LiDyO<sub>2</sub> (space group P2<sub>1</sub>/c, monoclinic)
functional: r2SCAN meta-GGA
electron effective mass along a direction 8° from [10−1]: 0.39 m_0
m<sub>e</sub>*[010]: 0.52 m_0
electron effective mass along a direction 9° from [101]: 0.55 m_0

MgIn2SnBr6 (space group R3)
functional: r2SCAN+rVV10
formation enthalpy: -0.99 eV atom⁻¹

PuPd<sub>5</sub> (space group Cmmm, orthorhombic)
functional: r2SCAN meta-GGA
real part ε<sub>1</sub> of the complex permittivity for 633 nm light: 0.68
Im(ε) at 633 nm: 21

RaOsO3 (space group P63/mmc)
functional: r2SCAN meta-GGA
osmium 5d occupation number per atom: 5.8
E<sub>F</sub>-referenced center of mass of the occupied Os 5d partial DOS: -4.24 eV
oxygen 2p occupation number per atom: 5.0
E<sub>F</sub>-referenced center of mass of the occupied O 2p partial DOS: -5.03 eV